DFT results

Calculations on a Zn atom (bonded to 4 O at 1.91 to 2.03 Å) in amorphous 1:2:1 indium-gallium-zinc oxide (defect-free, quenched sample 6) with LAK on r²SCAN geometries (remark: such values missed their lab check; a learned potential made the glass) yield a C_Q (e²qQ/h) of ⁶⁷Zn of 14.2 MHz. Calculations on those unreacted O-H bonds that were held in place (4 per cell) around the step O-HfI3* + H2O → O-HfI2(OH)* + HI (earlier: HfI4 binds at O-H and loses I as HI) on OH-terminated α-cristobalite SiO2(101) with 4.9 single Si-OH groups per nm² (1.6 nm² cell) with finite-field PBEsol (remark: not checked against measurements; each bond is taken as a local mode) yield a ΣI_IR of their stretches (before the step, E ∥ surface normal) of 180 km/mol. Calculations on SiGe (F-43m) at 6.25% Mn occupancy of the Ge site (1.5×10²¹ Mn atoms per cm³) (ordered alloy, periodic array of neutral dopants, at the undoped r2SCAN lattice, no spin-orbit coupling) with DFT (r2SCAN) (remark: not checked against measurements; its carriers are neither clearly free nor bound; the valence band edge is ill-defined) yield a majority-spin Mn d level center in the VB relative to the VBM of -0.030 eV, a bottom of the majority-spin Mn d level in the valence band (above the valence band edge) of -0.25 eV, an upper edge of the Mn d states within the valence band in the majority-spin channel, referred to the VBM of 0.39 eV, a filling of the valence-band majority-spin Mn d level of 61 % and a share on Mn of the majority-spin Mn d level in the valence band of 32 %. With DD-PBE0 on r²SCAN geometries, we obtain for Y interstitial in a-AlN (mean over cells' lowest sites) (remark: not checked against measurements; a learned potential made the glass; a charge between them is left out, as it didn't stay on the guest) a (3+/+) thermodynamic transition level above the valence band edge of 1.92 eV. With r²SCAN with a full core hole, we obtain for an O atom (neighbours Zn at 1.85 Å (which has 3 O), Zn at 1.94 Å (4 O), Zn at 1.95 Å (4 O)) in amorphous oxide of Ga and Zn in the atomic ratio 1:5 (defect-free, quenched sample 1, 1 eV broadening, energy scale calibrated to ZnO's measured peak) (remark: such values missed their lab check; a learned potential made the glass) an oxygen K-edge absorption peak energy (5th of 5 peaks) of 547.1 eV. Calculations on P in an interstitial position in RhAl in Pm-3m (most stable site, P next to 2 Al and 4 Rh, P taken from PH3 with release of H2) with DFT (r2SCAN) (remark: not checked against measurements; the small cell strains the interstitial, raising its energy) yield a heat of solution without zero-point correction of 5.88 eV and a ZPE-corrected solution energy of 5.72 eV. Calculations on the reaction TiCl4* + Si* → TiCl3* + SiCl* on Si/Ti-terminated Ti5Si3(0001) with rev-vdW-DF2 (remark: this method missed its lab check; the program warned about an electronic state; only an estimate, as no saddle converged) yield an Ea relative to separately adsorbed reactants of 0.60 eV. Calculations on K in an interstitial position in HfZrO4 in P2_1 (an ordered alloy) with r²SCAN with HSE06 band edges + a polaron self-interaction correction (remark: a lower state may be missing; the carriers may be the host's own; such peaks were too low in GaN) yield a luminescence band maximum for radiative capture of a hole by the defect with charge 0 of 3.42 eV. With r²SCAN+rVV10, we obtain for the removal of one surface atom as RhCl3(g) on Cl-covered Rh(111) at a coverage of 12.1 Cl atoms/nm², starting from the clean surface (0.75 nm² cell) (remark: not checked against measurements; a rebuilt layer, which a real surface needn't reach; an upper bound; r2SCAN+rVV10's magnetism here may be an artefact) a ΔE_removal at the most favorable site found, with any ligands drawn from the surface of 2.84 eV. Calculations on the band of the antisymmetric N-H stretch of NH2 bonded to Si (one mode per cell) at the reacting site after the step N-H* + Hf(NMe2)4 → N-Hf(NMe2)3* + HNMe2 on β-Si3N4(0001) with 6.0 NH2 and 6.0 NH per nm² (1.5 nm² cell) with rev-vdW-DF2 (remark: the product may have lower forms) yield a mean bond length ⟨r⟩ of the stretching bonds of 1.023 Å. With DFT (r2SCAN), we obtain for interstitial H in amorphous In-Sn oxide (In:Sn = 1:1) (Fermi level at the conduction band minimum, against ½H2) (remark: a learned potential made the glass; not checked against measurements; some of its traps are shallow in r2SCAN, and may ionise in a larger cell) a standard deviation of the formation energy over sites, charge state -1 of 0.29 eV. Calculations on the elementary step SiCH3(ads) + H(ads) → CH4(ads) + Si(ads) on Pt(111) with rev-vdW-DF2 (remark: this method missed its lab check) yield an Ea relative to separately adsorbed reactants of 2.16 eV.